Calculated properties

breakdown of Al(CH3)2Cl already adsorbed on nickel (111) into Al(CH3)Cl* and CH3* by RPBE//rev-vdW-DF2 (remark: this method puts whole depositions too far uphill; a bond is so stretched that an adsorbate may be little more than its pieces; a pose with a barely broken bond is lower) -> reaction energy E_rxn, non-interacting separate adsorbates -0.50 eV
amorphous SiO2 with 4.1×10¹⁴ OH/cm², reaction O-H* + SiMe3Cl → O-SiMe3* + HCl (SiMe3Cl = chlorotrimethylsilane), slab cell with a surface area of 1.45 nm² by rev-vdW-DF2//r2SCAN+rVV10 (remark: r2SCAN+rVV10 missed its lab check on barriers; one patch of a glass that a learned potential made; the slab has a lower form) -> ΔE‡ (from the adsorbed state) 1.41 eV, transition-state energy relative to the separated reactants 0.59 eV
Si [Fd-3m, #227], Si_i at the interstitial-type Frank partial, Burgers vector 1/3⟨111⟩, line along ⟨110⟩, fault plane (111), core structure: 5/7 ring, with every atom fourfold, one defect per 15.4 Å of line by HSE06 on r2SCAN geometries (remark: the same calculation in r2SCAN missed its lab check) -> defect–dislocation interaction energy, attraction counted as positive, Fermi energy 0.19 eV above the valence band edge 2.04 eV, defect–dislocation interaction energy, attraction counted as positive, Fermi energy 0.8 eV above the valence band edge 3.12 eV
clean Cu(111) surface, reaction [C4H9O3P]H* + Hf(NEtMe)4 → [C4H9O3P]Hf(NEtMe)3* + HNEtMe (Hf(NEtMe)4 = tetrakis(ethylmethylamido)hafnium) at a full inhibitor layer of butylphosphonic acid (bound by BuPO3H2 → PC4H10O3* + ½ H2; 5.4 per nm²), less one molecule per cell,, slab cell with a surface area of 1.48 nm² by r2SCAN+rVV10 (remark: not checked against measurements; a chelated product may be lower; a product has no bond to the surface, and might desorb; the reference layer relaxed to a lower form; the separated products may be too high) -> overall reaction energy, separated reactants to separated products 0.75 eV